Calculated properties

r²SCAN+rVV10 predicts that the reaction benzotriazole → C6H4N3* + H* (by N-H scission) on amorphous Al2O3 with 7.2×10¹⁴ OH/cm² (slab cell with a surface area of 1.11 nm²) (remark: this method missed its lab check on barriers; a higher saddle may lie on the way; includes a surface proton's move; one patch of a glass that a learned potential made; other bonds change too; the slab has a lower form) has a barrier height measured from the adsorbed state of 0.54 eV.
vdW-DF2 gives SiF2 adsorbed on bare Ir(111) (coverage 0.98 per nm², intact) a d_min(Si_ads-Ir_surf) of 2.39 angstrom.
r2SCAN meta-GGA predicts that a Ga atom (bonded to 5 O; to 6 O without the defect; 2.45 Å from the defect) at interstitial H (charge +1; as a hydroxyl; nearest metals Ga at 2.5 Å, Ga at 2.5 Å, In at 2.6 Å, Ga at 2.7 Å and In at 3.1 Å) in amorphous In-Ga-Zn oxide (In:Ga:Zn = 2:2:1) (remark: not checked against measurements; a learned potential made the glass; without the cell's charged background, about 0.2 eV higher per unit of positive charge; with the core hole its sign may differ) has an initial-state Ga 1s core-level binding energy shift relative to the Ga average in the defect-free film of 0.00 eV and a ΔEB(Ga 1s, initial state) with respect to the same site in the defect-free cell of -0.19 eV.
rev-vdW-DF2 predicts that Ni/Si-terminated NiSi(111) with one Si atom in the outermost plane replaced by Mg (cell edges b₀ < a₀ < c₀) (remark: this method missed its lab check on pure metals) has an E_sub (Mg replacing Si, solid Mg and Si as references) of -0.28 eV and an energy of segregation from the corresponding site 4.9 Å deep to this site (negative if favorable) of -0.91 eV.
r²SCAN+rVV10 predicts that a single Ru adatom on Cu(100) with Ir in a quarter of its top layer (remark: the adatom is metastable, as it's lower once it enters or rearranges the surface; the added element's arrangement is assumed) has a shortest distance to an Ir atom at the most stable adsorption site of 2.38 angstrom, a height h at the preferred adsorption site, above the top atom of the clean surface of 1.65 angstrom, a Bader charge q in the most favorable site of 0.10 e and an absolute Hirshfeld spin moment of the adatom at its most stable site of 2.21 Bohr magnetons.
r²SCAN+rVV10//rev-vdW-DF2 predicts that NH3/Pt(111) (lateral cell area: 1.29 nm²) (remark: at best metastable in rev-vdW-DF2) has a ΔE_ads per adsorbate (mean, 6.2 nm^-2, negative = exothermic) of -0.69 eV.
r2SCAN meta-GGA predicts that tetragonal P42/nmc HfO2 with La substituting 3.12% of the cation sites and F substituting 1.56% of the anion sites (0 GPa, Hf31LaO63F quasirandom supercell, single configuration) (remark: the same calculation in r2SCAN+rVV10 missed its lab check) has a ΔE vs. Pca2_1 of 70.3 meV per formula unit.
PBE0-D3(BJ) on r²SCAN+rVV10 geometries predicts that the reaction Si-C + H2 → Si-H + H-C of one molecule with one Si-C bond in Si42C10O64 model of amorphous silicon oxycarbide containing 9 at.% carbon and no hydrogen (for cleavage of one typical Si–C bond of length 1.89 Å, Si center bound to 3 O and 1 C, departing C bound to 4 Si, angles at C of 107°, 114° and 117° to the bond) (remark: the same calculation in r2SCAN+rVV10 missed its lab check on reaction energies; the glass is a bond-switching model) has an overall reaction energy from the free gas molecule and guest-free glass to the product (negative if downhill) of 1.45 eV.
HSE06-D3(BJ)//r²SCAN+rVV10 predicts that the reaction Mo(CO)6 → Mo(CO)5* + CO at a full inhibitor layer of trimethoxy(phenyl)silane (bound by SiPh(OMe)3 + H* → SiC8H11O2* + CH4O; 2.1 per nm²), less one molecule per cell, on amorphous SiO2 with 4.1×10¹⁴ OH/cm² (slab cell with a surface area of 1.45 nm²) (remark: not checked against measurements; one patch of a glass that a learned potential made; the reference layer relaxed to a lower form; the slab has a lower form) has a saddle-point energy relative to the isolated reactants of 0.44 eV, a barrier height measured from the adsorbed state of 1.33 eV, a change in transition-state energy due to the inhibitor (inhibited − uninhibited, most favorable site on each) of 0.19 eV, a reaction energy from the separated reactants to the adsorbed products of -0.02 eV and an energy of the separated products relative to the separated reactants of 0.13 eV.
PBE0-D3(BJ)//ωB97X-D3(BJ) predicts that the gas-phase dissociative ionization e⁻ + Nb(NMe2)3 → Nb(NMe2)2 + NMe2⁺ + 2 e⁻ (remark: not checked against measurements; a ground state's spin is unsure; the ion is taken intact, though it has a lower isomer) has a 0 K thermochemical threshold energy of 11.94 eV.
r²SCAN+rVV10 predicts that the nonpolar orthorhombic Pbcn polymorph of HfO2 at an Sn cation fraction of 25% (0 GPa, Hf24Sn8O64 quasirandom supercell, single configuration) (remark: not checked against measurements) has a ΔE vs. Pca2_1 of -27.6 meV per formula unit.
harmonic transition-state theory on RPBE//rev-vdW-DF2 predicts that the reaction CH3NH2* → CH2NH2* + H* on Ru(10-15) has a 200 °C forward rate constant, log10(k/s⁻¹) of 6.0, a 300 °C forward rate constant, log10(k/s⁻¹) of 7.0, a 400 °C forward rate constant, log10(k/s⁻¹) of 7.7, a 300 °C reverse rate constant per site at unit coverages, log10(k/s⁻¹) of 4.1 and a log₁₀ of the surface reaction probability per collision from the gas phase at 300 °C of -2.3.